DFT results

Li2RuF6 (space group P42/mnm)
functional: r2SCAN+rVV10
maximum atomic magnetic moment μ_max: 1.16 μB
magnetization: 0.00 T
magnetic energy difference ΔE = E_other − EFM (lowest-energy other order): -1 meV per magnetic atom

Na3Ni4O8(O2) (space group Cm)
functional: r2SCAN
remark: the magnetic order is undecided
maximum atomic magnetic moment μ_max: 0.82 μB
magnetization: 0.14 T
magnetic energy difference ΔE = E_other − EFM (lowest-energy other order): 0.0 meV per magnetic atom

Mo2Mn3Si (space group P63/mmc)
functional: r2SCAN
maximum atomic magnetic moment μ_max: 2.45 μB
magnetization: 0.00 T
Fermi-level spin polarization magnitude: 0.0 %
magnetic energy difference ΔE = E_other − EFM (lowest-energy other order): -52 meV per magnetic atom

Fe5Sn3 (space group Cmcm)
functional: r2SCAN
maximum atomic magnetic moment μ_max: 2.78 μB
magnetization: 1.15 T
Fermi-level spin polarization magnitude: 26 %
magnetic energy difference ΔE = E_other − EFM (lowest-energy other order): 61 meV per magnetic atom
experiment: Fe5Sn3 (B8_2, P63/mmc): ordered moment = 2.1 μB (for Fe, 77 K)

CrNbVO6 (space group P42nm)
functional: PBE+U
maximum atomic magnetic moment μ_max: 2.43 μB
magnetization: 0.48 T
magnetic energy difference ΔE = E_other − EFM (lowest-energy other order): 13 meV per magnetic atom

PbMnO3 (lead manganite) (space group Fd-3m)
functional: r2SCAN
maximum atomic magnetic moment μ_max: 2.42 μB
magnetization: 0.50 T
Fermi-level spin polarization magnitude: 89 %
magnetic energy difference ΔE = E_other − EFM (lowest-energy other order): 12 meV per magnetic atom

Mn4Co2Ge3 (space group Ima2)
functional: r2SCAN
maximum atomic magnetic moment μ_max: 3.75 μB
magnetization: 0.93 T
Fermi-level spin polarization magnitude: 16 %
magnetic energy difference ΔE = E_other − EFM (lowest-energy other order): -8 meV per magnetic atom

Ba3CrTe5 (space group P63/mcm)
functional: r2SCAN+rVV10
maximum atomic magnetic moment μ_max: 3.23 μB
magnetization: 0.00 T
Fermi-level spin polarization magnitude: 0.0 %
magnetic energy difference ΔE = E_other − EFM (lowest-energy other order): -3 meV per magnetic atom

La6Mn4Co9Sb (space group I4/mcm)
functional: r2SCAN
maximum atomic magnetic moment μ_max: 3.54 μB
magnetization: 0.00 T
Fermi-level spin polarization magnitude: 0.0 %
magnetic energy difference ΔE = E_other − EFM (lowest-energy other order): -7.1 meV per magnetic atom

BaTc2As2 (space group I4/mmm)
functional: r2SCAN+rVV10
remark: the magnetic order is undecided
maximum atomic magnetic moment μ_max: 0.75 μB
magnetization: 0.18 T
Fermi-level spin polarization magnitude: 7 %
magnetic energy difference ΔE = E_other − EFM (lowest-energy other order): 1 meV per magnetic atom

Cr2S2BrCl (space group P3m1)
functional: r2SCAN+rVV10
maximum atomic magnetic moment μ_max: 2.81 μB
magnetization: 0.57 T
magnetic energy difference ΔE = E_other − EFM (lowest-energy other order): 0.0 meV per magnetic atom

EuRu2Si2 (space group I4/mmm)
functional: PBE
maximum atomic magnetic moment μ_max: 6.64 μB
magnetization: 0.92 T
Fermi-level spin polarization magnitude: 45 %
magnetic energy difference ΔE = E_other − EFM (lowest-energy other order): 22 meV per magnetic atom

MnFeO(AsO4) (space group C2/c)
functional: r2SCAN
maximum atomic magnetic moment μ_max: 4.05 μB
magnetization: 0.00 T
Fermi-level spin polarization magnitude: 100 %
magnetic energy difference ΔE = E_other − EFM (lowest-energy other order): -91 meV per magnetic atom

BaCo2F6 (space group Fm-3m)
functional: r2SCAN+U
maximum atomic magnetic moment μ_max: 2.62 μB
magnetization: 0.00 T
magnetic energy difference ΔE = E_other − EFM (lowest-energy other order): -54 meV per magnetic atom

LiMnI3 (space group R3c)
functional: r2SCAN+U+rVV10
maximum atomic magnetic moment μ_max: 4.61 μB
magnetization: 0.00 T
magnetic energy difference ΔE = E_other − EFM (lowest-energy other order): -20 meV per magnetic atom

Sr2CuO2F2 (space group Cmce)
functional: r2SCAN
maximum atomic magnetic moment μ_max: 0.50 μB
magnetization: 0.00 T
magnetic energy difference ΔE = E_other − EFM (lowest-energy other order): -74.1 meV per magnetic atom

RbMnH3 (space group R-3m)
functional: r2SCAN+rVV10
maximum atomic magnetic moment μ_max: 3.37 μB
magnetization: 0.00 T
magnetic energy difference ΔE = E_other − EFM (lowest-energy other order): -75.6 meV per magnetic atom

Tl2ScCrF6 (space group I4/mmm)
functional: r2SCAN+U
maximum atomic magnetic moment μ_max: 3.46 μB
magnetization: 0.00 T
magnetic energy difference ΔE = E_other − EFM (lowest-energy other order): -21 meV per magnetic atom

CrF3 (chromium trifluoride) (space group R-3c)
functional: PBE
maximum atomic magnetic moment μ_max: 2.33 μB
magnetization: 0.00 T
magnetic energy difference ΔE = E_other − EFM (lowest-energy other order): -16 meV per magnetic atom
experiment: ordered moment = 3 μB (for Cr, 4.2 K)

Na2MnO4 (sodium manganate(VI)) (space group Cmcm)
functional: r2SCAN+U
remark: the magnetic order is undecided
maximum atomic magnetic moment μ_max: 0.84 μB
magnetization: 0.12 T
magnetic energy difference ΔE = E_other − EFM (lowest-energy other order): 0.0 meV per magnetic atom

EuWC2 (space group Pnma)
functional: r2SCAN
maximum atomic magnetic moment μ_max: 6.44 μB
magnetization: 1.40 T
Fermi-level spin polarization magnitude: 48 %
magnetic energy difference ΔE = E_other − EFM (lowest-energy other order): 4 meV per magnetic atom

LiCeMg (space group P63/mmc)
functional: PBE
maximum atomic magnetic moment μ_max: 1.13 μB
magnetization: 0.00 T
Fermi-level spin polarization magnitude: 0.0 %
magnetic energy difference ΔE = E_other − EFM (lowest-energy other order): -14 meV per magnetic atom

W2Co3Si (space group P63/mmc)
functional: r2SCAN
remark: the magnetic order is undecided
maximum atomic magnetic moment μ_max: 0.22 μB
magnetization: 0.12 T
Fermi-level spin polarization magnitude: 19 %
magnetic energy difference ΔE = E_other − EFM (lowest-energy other order): 2 meV per magnetic atom

2H-NbS2 (space group P63/mmc)
functional: r2SCAN
remark: the magnetic order is undecided
maximum atomic magnetic moment μ_max: 0.46 μB
magnetization: 0.16 T
Fermi-level spin polarization magnitude: 72 %

KBiFeOsO6 (space group R3)
functional: r2SCAN
maximum atomic magnetic moment μ_max: 3.70 μB
magnetization: 0.00 T

U3MnSb5 (space group P63/mcm)
functional: r2SCAN
maximum atomic magnetic moment μ_max: 4.09 μB
magnetization: 0.61 T
Fermi-level spin polarization magnitude: 63 %
magnetic energy difference ΔE = E_other − EFM (lowest-energy other order): 55 meV per magnetic atom

Sr4Ni2Ti2O11 (space group P4/mmm)
functional: r2SCAN
maximum atomic magnetic moment μ_max: 0.25 μB
magnetization: 0.02 T
Fermi-level spin polarization magnitude: 91 %
magnetic energy difference ΔE = E_other − EFM (lowest-energy other order): -11 meV per magnetic atom

Cs2NaCrI6 (space group P-3m1)
functional: r2SCAN
maximum atomic magnetic moment μ_max: 3.12 μB
magnetization: 0.00 T
magnetic energy difference ΔE = E_other − EFM (lowest-energy other order): -3 meV per magnetic atom

CsMnCrI6 (space group Cmcm)
functional: r2SCAN
maximum atomic magnetic moment μ_max: 4.42 μB
magnetization: 0.23 T
Fermi-level spin polarization magnitude: 100 %
magnetic energy difference ΔE = E_other − EFM (lowest-energy other order): 2 meV per magnetic atom

ThFe2Zn2 (space group I4/mmm)
functional: r2SCAN
maximum atomic magnetic moment μ_max: 2.43 μB
magnetization: 0.00 T
Fermi-level spin polarization magnitude: 0.0 %
magnetic energy difference ΔE = E_other − EFM (lowest-energy other order): -10.3 meV per magnetic atom

Co3Fe6Ge3O16 (space group Cm)
functional: r2SCAN+U
remark: the magnetic order is undecided
maximum atomic magnetic moment μ_max: 3.87 μB
magnetization: 0.82 T
magnetic energy difference ΔE = E_other − EFM (lowest-energy other order): -33 meV per magnetic atom

Tl2Mn3Br8 (space group R-3m)
functional: r2SCAN+U+rVV10
maximum atomic magnetic moment μ_max: 4.56 μB
magnetization: 0.00 T
magnetic energy difference ΔE = E_other − EFM (lowest-energy other order): -1 meV per magnetic atom